DFT results

compound  space group  system  method  result
Ti₂In₂N  R3̄m  -  r2SCAN+DMFT at 600 K with a fixed double counting, paramagnetic  band gap of the paramagnetic state from DMFT 0.0 eV; ratio of the DMFT effective mass to the band mass 1.17; linear specific-heat coefficient γ (DMFT, per f.u.) 7.6 mJ/(mol K²); largest instantaneous local magnetic moment along one axis from DMFT 1.54 μ_B; largest screened local moment along one axis from paramagnetic DMFT 0.11 μ_B
LaMn₂B₆  Immm  double counting: fixed, bands: r2scan, kelvin: 600  r2SCAN+DMFT at 600 K with a fixed double counting, paramagnetic  band gap of the paramagnetic state from DMFT 0.0 eV
Y₂Fe₃CoSi₄  P4/nmm  double counting: fixed, bands: r2scan, kelvin: 600  r2SCAN+DMFT at 600 K with a fixed double counting, paramagnetic  band gap of the paramagnetic state from DMFT 0.0 eV; largest screened local moment along one axis from paramagnetic DMFT 1.09 μ_B; largest instantaneous local magnetic moment along one axis from DMFT 2.00 μ_B
Hf₃Ti₄Fe₁₆Sb  P4̄3m  double counting: fixed, bands: r2scan, kelvin: 600  r2SCAN+DMFT at 600 K with a fixed double counting, paramagnetic  band gap of the paramagnetic state from DMFT 0.0 eV; largest screened local moment along one axis from paramagnetic DMFT 0.89 μ_B; largest instantaneous local magnetic moment along one axis from DMFT 1.97 μ_B
Ti₃NbC₄  Cmmm  -  PBEsol+DMFT at 600 K with a fixed double counting, paramagnetic  band gap of the paramagnetic state from DMFT 0.0 eV; ratio of the DMFT effective mass to the band mass 1.07; linear specific-heat coefficient γ (DMFT, per f.u.) 4.8 mJ/(mol K²); largest instantaneous local magnetic moment along one axis from DMFT 1.64 μ_B; largest screened local moment along one axis from paramagnetic DMFT 0.06 μ_B
CrRu4Ga3  I4/mmm  double counting: fixed, kelvin: 600  PBEsol+DMFT at 600 K with a fixed double counting, paramagnetic  band gap of the paramagnetic state from DMFT 0.0 eV; ratio of the DMFT effective mass to the band mass 2.00; linear specific-heat coefficient γ (DMFT, per f.u.) 52.0 mJ/(mol K²); DMFT persistent local moment 2.00 μ_B; instantaneous local moment from dynamical mean-field theory 2.68 μ_B
NbCr₄C₃  R3̄m  u: 5.2, double counting: fixed, bands: pbesol, kelvin: 600  PBEsol+DMFT at 600 K with U = 5.2 eV and a fixed double counting, paramagnetic  band gap of the paramagnetic state from DMFT 0.0 eV; ratio of the DMFT effective mass to the band mass 1.80; linear specific-heat coefficient γ (DMFT, per f.u.) 33.2 mJ/(mol K²); largest screened local moment along one axis from paramagnetic DMFT 0.87 μ_B; largest instantaneous local magnetic moment along one axis from DMFT 2.17 μ_B
YPd₄Au₇  P1̄  -  PBEsol+DMFT at 600 K with a fixed double counting, paramagnetic  band gap of the paramagnetic state from DMFT 0.0 eV; ratio of the DMFT effective mass to the band mass 1.01; linear specific-heat coefficient γ (DMFT, per f.u.) 8.7 mJ/(mol K²); largest instantaneous local magnetic moment along one axis from DMFT 0.63 μ_B; largest screened local moment along one axis from paramagnetic DMFT 0.00 μ_B
CaMn4C3  P4/mmm  double counting: fixed, bands: pbesol, kelvin: 600  PBEsol+DMFT at 600 K with a fixed double counting, paramagnetic  band gap of the paramagnetic state from DMFT 0.0 eV; ratio of the DMFT effective mass to the band mass 1.57; linear specific-heat coefficient γ (DMFT, per f.u.) 20.7 mJ/(mol K²); largest screened local moment along one axis from paramagnetic DMFT 0.46 μ_B; largest instantaneous local magnetic moment along one axis from DMFT 1.97 μ_B
Ni₆Pd₈In  Fmmm  u: 7.0, double counting: fixed, kelvin: 600  PBEsol+DMFT at 600 K with U = 7 eV and a fixed double counting, paramagnetic  band gap of the paramagnetic state from DMFT 0.0 eV; ratio of the DMFT effective mass to the band mass 2.20; linear specific-heat coefficient γ (DMFT, per f.u.) 195.3 mJ/(mol K²); largest screened local moment along one axis from paramagnetic DMFT 0.50 μ_B; largest instantaneous local magnetic moment along one axis from DMFT 1.07 μ_B
HfTi₂C₃  Immm  -  PBEsol+DMFT at 600 K with a fixed double counting, paramagnetic  band gap of the paramagnetic state from DMFT 0.0 eV; ratio of the DMFT effective mass to the band mass 1.03; linear specific-heat coefficient γ (DMFT, per f.u.) 2.2 mJ/(mol K²); instantaneous local moment from dynamical mean-field theory 1.48 μ_B; DMFT persistent local moment 0.03 μ_B
ZrTiVCrGe₂  P2₁/m  double counting: fixed, bands: pbesol, kelvin: 600  PBEsol+DMFT at 600 K with a fixed double counting, paramagnetic  band gap of the paramagnetic state from DMFT 0.0 eV; ratio of the DMFT effective mass to the band mass 1.46; linear specific-heat coefficient γ (DMFT, per f.u.) 9.4 mJ/(mol K²); DMFT persistent local moment 0.97 μ_B; instantaneous local moment from dynamical mean-field theory 2.35 μ_B
Ti₂VAl  P4₂/mmc  double counting: fixed, bands: pbesol, kelvin: 600  PBEsol+DMFT at 600 K with a fixed double counting, paramagnetic  band gap of the paramagnetic state from DMFT 0.0 eV; ratio of the DMFT effective mass to the band mass 1.45; linear specific-heat coefficient γ (DMFT, per f.u.) 26.9 mJ/(mol K²); largest screened local moment along one axis from paramagnetic DMFT 0.82 μ_B; largest instantaneous local magnetic moment along one axis from DMFT 2.10 μ_B
Mn2Fe3Ge  P63/mmc  double counting: fixed, bands: r2scan, kelvin: 600  r2SCAN+DMFT at 600 K with a fixed double counting, paramagnetic  band gap of the paramagnetic state from DMFT 0.0 eV; largest screened local moment along one axis from paramagnetic DMFT 3.45 μ_B; largest instantaneous local magnetic moment along one axis from DMFT 3.64 μ_B
MgFe₂Ni₃Sb₃  Imm2  u: 6.2, double counting: fixed, bands: r2scan, kelvin: 600  r2SCAN+DMFT at 600 K with U = 6.2 eV and a fixed double counting, paramagnetic  band gap of the paramagnetic state from DMFT 0.0 eV; largest screened local moment along one axis from paramagnetic DMFT 2.70 μ_B; largest instantaneous local magnetic moment along one axis from DMFT 2.87 μ_B
LiMgTi₃VN₆  C2  double counting: following, bands: pbesol, kelvin: 600  PBEsol+DMFT at 600 K, paramagnetic  band gap of the paramagnetic state from DMFT 0.0 eV